First-principles data

Calculations on atomic H adsorbed on GaAs(100)-(2×2), ending in As dimers with one H each (coverage 0.78 per nm²) with r2SCAN+rVV10 (remark: at best metastable, as a reacted form is lower in r2SCAN+rVV10; a bond of the surface opens) yield a net Bader charge on the adsorbate of -0.20 e, a vacuum level shift on adsorption of 0.00 eV and a magnitude of the adsorbate's Hirshfeld spin moment of 0.02 μB.

With rev-vdW-DF2, we obtain for CCHCHCCHC(ads) on Ru(10-11) a net Bader charge on the adsorbate of -1.44 e, a work function change on adsorption (one adsorbate per 0.93 nm²) of -0.59 eV and a highest harmonic wavenumber of the adsorbate of 3067 cm-1.